Calculations on AlSe (R3m) (anion: Se) with HSE yield an energy of hydrolysis to H2Se of -1.00 eV per H₂O.
With HSE, we obtain for scandium selenide (Sc2Se3) (Fddd) (anion: Se) an energy of hydrolysis to H2Se of -0.44 eV per H₂O.
Calculations on BaB2Se6 (Cmce) (anion: Se) with r²SCAN+rVV10 yield an energy of hydrolysis to H2Se of -1.20 eV per H₂O.